DFT-r2SCAN gives Br interstitial migration in zincblende cadmium(II) telluride (F-43m, #216) (singly positive) a migration barrier for 3D percolation of 0.56 eV.
DFT-r2SCAN gives N migration by the vacancy mechanism in SiC (F-43m) (3C, on Si's site, paired with a vacancy of Si, charge +1, unpaired electrons: 2) (remark: In r2SCAN a form with the empty site further from the guest, or the host further rearranged, lies up to 0.4 eV below the lowest compact form; In r2SCAN the search met a form with two or more host atoms on other elements' sites, 6.0 eV under the path's top; The r2SCAN search in 128 sites also met a path whose top is at only about 4.5 eV) a migration barrier for 3D percolation of 5.71 eV and a highest transition state energy for dopant hopping of 5.64 eV.
r2SCAN on a learned potential's paths gives V_Ba migration in cubic Ba2Sn (Fm-3m, #225) (ion charge: 2, path: the easiest) a diffusion energy barrier of 0.53 eV.
DFT-HSE06 predicts that He interstitial migration in diamond-cubic carbon (net charge 0) has a migration energy Em for 3D transport of 2.29 eV.
DFT-HSE06 gives Pt interstitial migration in zircon-type ZrSiO4 (I41/amd, #141) (net charge 0) a migration barrier along [0 0 1] of 0.71 eV.
CCSD(T) embedded in RPA+ predicts that Ag interstitial migration in zincblende indium(III) phosphide (singly positive) (remark: The region's orbitals weren't clearly set apart from the rest in both structures, so the two regions may not be alike) has a migration energy Em for 3D transport of 0.49 eV.
DFT-r2SCAN gives N interstitial migration in rutile stannic oxide (P42/mnm, #136) (triply positive) a migration barrier along [0 0 1] of 0.62 eV and an Em (3D, upper bound) of 0.91 eV.
RPA+ on HSE06's orbitals gives V_S migration in rocksalt calcium sulphide (doubly positive) (remark: not checked against measurements) a migration energy for a nearest-neighbour jump of 4.03 Å of 2.02 eV.
DFT-HSE06 predicts that Sb interstitial migration in zincblende zinc(II) sulfide (F-43m, #216) (singly negative) (remark: In r2SCAN a form with the displaced host atom further from the guest, or the host further rearranged, lies up to 0.2 eV below the lowest compact form) has a migration barrier for 3D percolation of 0.44 eV.
DFT-HSE06 gives Cl migration by the vacancy mechanism in GeO2 (P42/mnm) (rutile, on O's site, paired with a vacancy of O, charge +3) (remark: The guest and the vacancy have formal charges of one sign, so they may repel, and be kept together only by the definition) a migration barrier for 3D percolation of 1.84 eV and a highest transition state energy for dopant hopping of 0.53 eV.
DFT-r2SCAN gives vacancy-mediated Zr diffusion on the La sublattice in hexagonal lanthanum(III) oxide (P-3m1, #164) (doubly negative) a migration barrier in the (0 0 1) plane of 1.81 eV, a highest transition state energy for dopant hopping of 1.81 eV and an Em (3D, upper bound) of 2.90 eV.
RPA+ on r2SCAN's orbitals gives C migration by the interstitial mechanism in YOF (rhombohedral, charge +4) (remark: In r2SCAN a form with the displaced host atom further from the guest, or the host further rearranged, lies up to 0.2 eV below the lowest compact form; In r2SCAN the search met a form with two or more host atoms on other elements' sites, 1.8 eV under the path's top; this method missed its lab check) a migration barrier in the (0 0 1) plane of 1.44 eV.